First-principles data

Crystal; Case; Method; Remark; V(r = 2.2 Å) [eV]; V(r = 2.4 Å) [eV]; V(r = 2.6 Å) [eV]; V(r = 2.8 Å) [eV]; V(r = 3 Å) [eV]; V(r = 3.25 Å) [eV]
isolated neutral Ne–Lu atom pair; lowest electronic state found, relative to the separate atoms; scalar-relativistic CCSD(T); not checked against measurements; 0.703; 0.452; 0.294; 0.209; 0.138; 0.087